Simulation summary

According to LDA, Au2CuSn3 in Cm (-3% biaxial strain in the (010) plane, other dimensions held) (remark: doubtful) has an electronic density of states near the Fermi level (within about 0.4 eV) of 0.349 states/eV per atom. At the vdW-DF-C09 level, Ag9Sn5 in P3m1 shows an electronic density of states near the Fermi level (within about 0.4 eV) of 0.362 states/eV per atom.